First-principles data

## CaMnSnO4 in Imma, +3% uniaxial strain along [100]
MACE-MPA-0 (machine-learned potential) results
E$_{strain}$: 4.423 meV per atom
σ (uniaxial, tension positive): 3.303 GPa

## cadmium lead sulfide (CdPbS$_{2}$) in P4/mmm, no. 123
LAK results
density of states N(E) averaged over approximately E$_{F}$ ± 0.4 eV: 0.166 states/eV per atom